Calculated properties

[r²SCAN+rVV10] Cs2US3 (cesium uranium sulfide) (C2/m, #12): effective mass of electrons = 14.00 m_0
[r²SCAN] ordered VW0.25Mo0.75 (Pmmm, #47): modulus of elasticity in shear = 66.2 GPa, elastic modulus = 182 GPa, transverse contraction ratio = 0.37, calculated density = 9.79 g/cm3, bulk modulus (K) = 242 GPa, universal anisotropy index A^U = 1.2
[r²SCAN] La8Si5ON14 (P-1, #2): electron DOS mass mde = 7.3 m_0, effective density of states in the conduction band at room temperature = 5e+20 per cm³, energy separation between the two lowest conduction bands = 0.06 eV, hole effective mass mh* = 1.5 m_0, valence band DOS mass = 2.4 m_0, effective density of states at the valence band edge at room temperature = 9.3e+19 per cm³
[r²SCAN] Y3Ni4Si4 (yttrium nickel silicide) (Immm, #71): bare Drude plasma energy = 4.00 eV, smallest principal Drude plasma energy ħω_p = 3.40 eV, first (lowest) plasmon energy = 16.08 eV, −Re(ε)/Im(ε) at a wavelength of 633 nm = 0.21, solar absorptance αs (opaque) = 43 %, luminous transmittance of a 10 nm thick film = 41 %